AlGa2Li3O6 (space group C2/m)
functional: DFT-PBEsol
conduction-band effective mass: 0.45 m0

Pb6S5Se (space group C2/m)
functional: DFT-r2SCAN
remark: doubtful
conduction-band effective mass: 0.16 m0

BaS6Sc2Sr2 (space group I4mm)
functional: DFT-PBEsol
conduction-band effective mass: 1.00 m0

HfO8Si2Sn (space group Pmmm)
functional: DFT-PBE
conduction-band effective mass: 0.45 m0

K6O5S (space group P31m)
functional: DFT (LDA)
conduction-band effective mass: 0.68 m0

ordered LiAl0.5Ga0.5Te2 (space group I-4)
functional: DFT (LDA)
conduction-band effective mass: 0.49 m0

Al2F9In (space group P-3m1)
functional: DFT-PBEsol
conduction-band effective mass: 0.61 m0

Bi2Sb4Se3Te6 (space group C2/m), atomically thin sheet, 1 ML
functional: PBE+D3(BJ)
conduction-band effective mass: 0.10 m0

GeSi5 (space group P21/m)
functional: DFT-PBEsol
remark: doubtful
conduction-band effective mass: 0.26 m0

spinel magnesium indium oxide (space group Fd-3m)
functional: DFT-PBE
conduction-band effective mass: 0.25 m0

In6SSe5 (space group Cm)
functional: PBE+D3(BJ)
conduction-band effective mass: 0.08 m0

r-boron nitride, atomically thin sheet, 4L
functional: MS2
conduction-band effective mass: 0.48 m0

HfSiC2 (space group P3m1)
functional: WC
conduction-band effective mass: 0.32 m0

Rb2CdICl3 (space group Immm)
functional: PBE+D3(BJ)
conduction-band effective mass: 0.48 m0

Ge2SbScSe5 (space group P3m1)
functional: DFT (LDA)
conduction-band effective mass: 0.60 m0

Mo2Se3Te (space group Pmc21)
functional: PBE+D3(BJ)
remark: doubtful
conduction-band effective mass: 0.52 m0

ordered SnTe0.25S0.75Se (space group P3m1), atomically thin sheet, 2L
functional: PBE+D3(BJ)
conduction-band effective mass: 0.32 m0

Lu3ScGa2Al2O12 (space group R3)
functional: DFT-PBEsol
conduction-band effective mass: 0.41 m0

ordered Mg0.8Cd0.2O (space group Immm)
functional: DFT-PBE
conduction-band effective mass: 0.31 m0

HfPtS2Se2 (space group Pm)
functional: DFT-PBEsol
conduction-band effective mass: 0.51 m0

ordered InSe0.5S0.5 (space group P3m1)
functional: GLLB-SC
conduction-band effective mass: 0.14 m0

ordered Sn0.5Si0.25Ge0.25O2 (space group Pm)
functional: DFT-PBE
conduction-band effective mass: 0.22 m0

La5Y3O8H8 (space group P-4m2)
functional: DFT (LDA)
remark: doubtful
conduction-band effective mass: 1.74 m0

AlGa10P12Sb (space group P1)
functional: DFT-PBEsol
remark: doubtful: the gap is so narrow that the bands may be inverted
conduction-band effective mass: 0.26 m0

CSi2Sn (space group Pmn21)
functional: DFT-r2SCAN
conduction-band effective mass: 0.31 m0

GeSSb2Te3 (space group R3m)
functional: rev-vdW-DF2
remark: doubtful: the gap is so narrow that the bands may be inverted
conduction-band effective mass: 0.15 m0

high-temperature tetragonal niobium oxide phosphate
functional: DFT-PBE
conduction-band effective mass: 1.71 m0

aluminum metaphosphate (AlP3O9) (space group Cc)
functional: DFT-PBE
conduction-band effective mass: 0.54 m0

CsAlS2 (space group C2/c)
functional: DFT-r2SCAN
conduction-band effective mass: 0.34 m0

1T-hafnium disulphide (space group P-3m1), atomically thin sheet, 2L
functional: DFT (LDA)
conduction-band effective mass: 0.41 m0

Na2TaNbS6 (space group R3)
functional: DFT-PBE
conduction-band effective mass: 0.49 m0

Mo3S5Se (space group Cm)
functional: DFT (LDA)
conduction-band effective mass: 0.85 m0